CaMnP2O7 (No. 2) was studied in r2SCAN+U, where its net magnetization equals 0.0 μ_B/atom.
Rb2Pb2Se3 (No. 14) was studied in DFT-r2SCAN, where its clamped-ion permittivity ε∞ computed with the r2SCAN functional equals 6.41.